First-principles data

With r²SCAN, we obtain for tetragonal CsK2TaO4 (space group No. 121) a magnitude of the K quadrupole coupling constant of 6.39 MHz, a highest ν_NQR(K) of 3.20 MHz, an electric field gradient (EFG) V_zz at tantalum nuclei of 4.23 ×10²¹ V/m², an asymmetry parameter η of the Ta EFG tensor of 0.00, a magnitude of the Ta quadrupole coupling constant of 324 MHz and a highest ν_NQR(Ta) of 69.5 MHz. With r²SCAN, we obtain for LaSc2Al3 (space group P4/mmm) an optical reflectivity R at 450 nm of 58 %, an optical reflectivity R at 550 nm of 60 %, an optical reflectivity R at 633 nm of 60 % and an optical reflectivity R at 650 nm of 60 %.